At the GFN1-xTB (tight binding) level, B2NP (space group R3m) (+1% biaxial strain in the (0001) plane) (remark: without LO-TO splitting) shows a highest zone-center phonon frequency of 946 cm-1.